First-principles data

- Pt5Ag6 (#12), (100) slab, 9.1 Å thick: HSE (remark: doubtful) E_vac − E_F 5.2 eV
- Ni6Zn2C (P4/mmm), neutral Ni vacancy (12-fold site), 36-atom cell: r²SCAN average displacement of first-nearest-neighbor atoms away from the defect site -0.027 Å, displacement d_max of the most displaced host atom 0.131 Å
- Au4Sn2Bi3 (#12), (001) slab, 8.1 Å thick: MS-B86bl (remark: doubtful) D(E) averaged from about 0.2 eV below to about 0.2 eV above E_F 0.416 states/eV per atom
- SrMg2Ag4, (100)-oriented slab, about 11 Å thick, orientation given in the ordered crystal's axes, with palladium in place of the outermost silver: GGA-PBEsol (remark: doubtful) D(E) averaged from about 0.2 eV below to about 0.2 eV above E_F 0.367 states/eV per atom